DFT results

[LAK on r2SCAN geometries] a-InGaZnO4, O atom (bonded to 1 Ga and 2 Zn; 3.78 Å from the defect) at an O vacancy holding two H (charge +2; as one H on metal and a hydroxyl; the missing O was bonded to 3 In; nearest metals In at 2.0 Å, In at 2.1 Å, In at 2.3 Å, Zn at 3.1 Å and In at 3.2 Å) (remark: such values missed their lab check; a learned potential made the glass): nuclear quadrupole coupling constant C_Q of ¹⁷O = 4.33 MHz